HSE06 run on PdAu4Sn (space group C2/m), +2.25% biaxial strain in the (010) plane, other dimensions held finished: lowest optical phonon at the zone centre (negative if imaginary) = 33.46 cm⁻¹
PET-MAD-S 1.6 (machine-learned potential) run on PtRh2Zn (space group Cmmm, #65) finished: lowest optical phonon at the zone centre (negative if imaginary) = 49.21 cm⁻¹
PET-OMAD-S (machine-learned potential) run on Nb3B4 (space group Immm) finished: energy of formation = -0.8 eV/atom
r²SCAN run on CaAgRhH6 (space group F-43m, #216), -1.5% strain applied along the [001] axis finished: static permittivity = 11
HSE06 run on Nb2BP (space group P6_3/mmc, #194) (remark: without LO-TO splitting) finished: top optical phonon = 636 cm-1
SCAN run on zirconium diselenide (ZrSe2) (space group R-3m, #166), +1.5% biaxial strain parallel to (0001) finished: calculated band gap = 0.8 eV; vs experiment: unstrained ZrSe2 (1T, P-3m1): band gap = 1.1 eV
PET-OMat-S (machine-learned potential) run on MnGaP2O8 (space group C2, #5) finished: volume = 15 Å³/atom
SOGGA run on MgAg2SnS4 (space group P-42m, #111) finished: elastic constant C13 = 56.54 GPa, elastic constant C33 = 75.86 GPa, elastic constant C44 = 20.99 GPa, Poisson's ratio (Hill average) = 0.391, longitudinal speed of sound in a polycrystal = 4.326 km/s, transverse speed of sound in a polycrystal = 1.832 km/s
vdW-DF-C09 run on Ta2MoSi2 (space group P4/mbm, #127) finished: density of states within about 0.2 eV of the Fermi level = 0.573 states/eV per atom
HSE06 run on In3Al2N4As (space group R3m), -3% biaxial strain in the (10-10) plane, other dimensions held finished: calculated band gap = 0.0 eV
r²SCAN run on CrMo2Si (space group Ama2) finished: energy of formation = -0.2 eV/atom
HSE06 run on spinel magnesium indium oxide finished: volume = 13 Å³/atom
LDA run on kesterite Ag2ZnSnTe4 finished: energy of formation = -0.2 eV/atom
r²SCAN run on VAu4 (space group I4/m, #87) (remark: not the ground state; without LO-TO splitting) finished: top optical phonon = 188 cm-1
GFN1-xTB (tight binding) run on InGa2Al2P5 (space group Imm2, #44) finished: bulk modulus = 71 GPa
PBEsol run on Sr2HgO3 (space group R-3m, #166) finished: elastic constant C13 = 54.36 GPa, elastic constant C33 = 185.8 GPa, elastic constant C44 = 5.74 GPa, Poisson's ratio (Hill average) = 0.390